In3 Na2 Pb1 Sn2 (Pmmm, No. 47) was studied in GGA-PBE, where its density of states within about 0.4 eV of the Fermi level equals 0.487 states/eV per atom and its energy of mixing from Na2In3Pb3 and Na2In3Sn3 in the Pmmm structure equals 2.588 meV/atom.
Ca1 Na4 O24 Sr1 V8 (P422, No. 89) was studied in PET-OMAD-S+D3(BJ) (machine-learned potential), where its shear modulus (Hill average) equals 27.29 GPa, its Young's modulus (Hill average) equals 68.77 GPa, its highest zone-centre vibration of the computed cell equals 971.8 cm⁻¹, its energy of mixing from Na2SrV4O12 and Na2CaV4O12 in the P4/nbm structure equals 0.687 meV/atom, its Poisson's ratio (Hill average) equals 0.260 and its longitudinal speed of sound in a polycrystal equals 5.113 km/s.